crystal & space group & case & functional & Au–O distance to the 6 nearest O neighbors [Å] & radial force constant k$_{r}$ between Au and each of its 6 nearest O neighbours [eV/Å²] \\
\hline
MgO & Fm-3m & Au on Mg's site, charge +1, 2 unpaired electrons & r2SCAN meta-GGA & 2.18 & 7.5 \\